Calculated properties

Al2PbTe (1 1 0) surface in I-42d by r2SCAN+rVV10 -> IP 4.5 eV
HgZnTeS (11-20) surface in R3m by r2SCAN+rVV10 -> IP 5.6 eV